Calculated properties

| crystal | system | method | remark | reaction energy of the ligand's uptake [eV] |
|---|---|---|---|---|
| a-Al2O3 surface, F surface density 7.2 nm⁻² | reaction Al(CO)* + CO(g) → Al(CO)2* at a top Al atom (originally bonded to 2 O and 2 F), 1.11 nm² cell | r2SCAN+rVV10 | not checked against measurements; a state may be metastable; one patch of a glass that a learned potential made; the surface is metastable, as it has a lower form | 0.35 |
| bare bixbyite In2O3(111) surface | reaction In* + Hacac(g) → In(acac)* + H* (on O) at a top In atom (originally bonded to 5 O), 1.78 nm² cell | ωB97M-V//r2SCAN+rVV10 | not checked against measurements; a state may be metastable | -2.38 |